Calculated properties

Y on Hf's site next to Y on Hf's site in monoclinic HfO2 in P21/c (charge -1, spin 1/2, about C1 symmetry, nucleus: Y with 7 O at 2.17 to 2.34 Å, part of the defect, 2.33 Å from the atom with the most spin) was studied in HSE06 (remark: a lower, rearranged state exists; the isotropic part lacks core polarization), where its isotropic ⁸⁹Y hyperfine coupling a equals 4.17 MHz and its axial ⁸⁹Y hyperfine coupling b (A∥ = a + 2b) equals 0.14 MHz.

The N_O-Hᵢ associate in C-type Y₂O₃ (charge -1, spin 1/2, about C1 symmetry, nucleus: Y with 6 O at 2.27 to 2.35 Å, 3.76 Å from the atom with the most spin) was studied in r2SCAN on HSE06 geometries (remark: hardly checked against measurements for such a metal; this charge is never the stable one; the orbital term is left out, and may be large; the isotropic part lacks core polarization), where its isotropic ⁸⁹Y hyperfine coupling a equals -29.6 MHz and its axial ⁸⁹Y hyperfine coupling b (A∥ = a + 2b) equals -1.48 MHz.

Within DD-PBE0 on HSE06 geometries, the Al_Si-Y_Zr associate in tetragonal ZrSiO₄ in No. 141 (charge -1, spin 1/2, about Cs symmetry, nucleus: Y with 8 O at 2.18 to 2.41 Å, part of the defect, 2.3 Å from the atom with the most spin) (remark: the isotropic part lacks core polarization) is found to have an isotropic ⁸⁹Y hyperfine coupling a of 4.52 MHz and an axial ⁸⁹Y hyperfine coupling b (A∥ = a + 2b) of 0.23 MHz.

Within r2SCAN on HSE06 geometries, N on O's site next to Y on La's site in hexagonal La2O3 in P-3m1 (charge 0, spin 1/2, on the O site with 6 La at a mean 2.73 Å, about Cs symmetry, nucleus: Y with 6 O at 2.24 to 2.73 Å and 1 N at 2.69 Å, part of the defect, 2.69 Å from the atom with the most spin) (remark: the isotropic part lacks core polarization) is found to have an isotropic ⁸⁹Y hyperfine coupling a of 4.95 MHz and an axial ⁸⁹Y hyperfine coupling b (A∥ = a + 2b) of -0.47 MHz.

Within PBEsol on HSE06 geometries, Y on Hf's site next to Y on Zr's site in HfZrO4 in Pc (polar orthorhombic phase, Hf and Zr in alternate (001) planes, charge -1, spin 1/2, about C1 symmetry, nucleus: Y with 8 O at 2.15 to 2.98 Å, part of the defect, 2.38 Å from the atom with the most spin) (remark: this charge is never the stable one; the isotropic part lacks core polarization) is found to have an isotropic ⁸⁹Y hyperfine coupling a of 0.77 MHz and an axial ⁸⁹Y hyperfine coupling b (A∥ = a + 2b) of -0.59 MHz.

Within r2SCAN on HSE06 geometries, Y on Ge's site next to Y on Ge's site in alpha-quartz GeO2 in P3121 (charge -1, spin 1/2, about C1 symmetry, nucleus: Y with 6 O at 2.10 to 2.91 Å, part of the defect, 6.58 Å from the atom with the most spin) (remark: this charge is never the stable one; the isotropic part lacks core polarization) is found to have an isotropic ⁸⁹Y hyperfine coupling a of 0.02 MHz and an axial ⁸⁹Y hyperfine coupling b (A∥ = a + 2b) of -0.01 MHz.

Within r2SCAN on HSE06 geometries, the C_O-Y_Al associate in alpha-Al₂O₃ in No. 167 (charge -1, spin 1/2, about C1 symmetry, nucleus: Y with 5 O at 2.07 to 2.29 Å and 1 C at 2.20 Å, part of the defect, 2.2 Å from the atom with the most spin) (remark: the isotropic part lacks core polarization) is found to have an isotropic ⁸⁹Y hyperfine coupling a of -92.7 MHz and an axial ⁸⁹Y hyperfine coupling b (A∥ = a + 2b) of -11.5 MHz.

Within r2SCAN on HSE06 geometries, the Al_Zr-Y_Zr associate in baddeleyite (ZrO₂) (charge -1, spin 1/2, about C1 symmetry, nucleus: Y with 7 O at 2.16 to 2.57 Å, part of the defect, 2.57 Å from the atom with the most spin) (remark: this charge is never the stable one; the isotropic part lacks core polarization) is found to have an isotropic ⁸⁹Y hyperfine coupling a of -8.62 MHz and an axial ⁸⁹Y hyperfine coupling b (A∥ = a + 2b) of -2.05 MHz.